Calculated properties

compound	system	theory	remark	log₁₀ of the reaction probability per gas-surface collision at 300 °C, without blocking by the layer
reaction H₂* → 2 H* on Rh(211) precovered with 2.2 hfac per nm²	1.78 nm² cell, hfac: hexafluoroacetylacetonate	harmonic transition-state theory on RPBE//rev-vdW-DF2	the search may have missed a lower arrangement of the layer; any barrier to entering the layer is left out	-2.9
reaction Ru(PhEt)(chd)* → Ru(chd)* + PhEt* on Ru(0001) precovered with 7.5 CO per nm²	1.59 nm² cell, PhEt: ethylbenzene, chd: 1,3-cyclohexadiene	harmonic transition-state theory on r2SCAN+rVV10//rev-vdW-DF2	the same calculation in rev-vdW-DF2 missed its lab check on clean surfaces' barriers; any barrier to entering the layer is left out; DFT didn't follow the whole path; the saddle is mainly another motion than the bond's breaking; may be too fast, as any rise to the separated fragments isn't counted	0.0
the reaction (CH3)2NNH2* → CH3N(CH2)NH2* + H* on Ir(111) precovered with 2.5 Me-amd per nm²	1.61 nm² cell, Me-amd: N,N'-dimethylacetamidinate	harmonic transition-state theory on optB88-vdW//rev-vdW-DF2	the same calculation in rev-vdW-DF2 missed its lab check on clean surfaces' barriers; any barrier to entering the layer is left out; may be too fast, as any rise to the separated fragments isn't counted	-3.0
loss of one H atom from adsorbed N₂H₄ to the Mo(321) surface, leaving NH₂NH* and H*, at a chlorine precoverage of 7.2 atoms per nm²	surface cell area 1.11 nm²	harmonic transition-state theory on r2SCAN+rVV10//rev-vdW-DF2	the same calculation in rev-vdW-DF2 missed its lab check on clean surfaces' barriers; any barrier to entering the layer is left out	0.0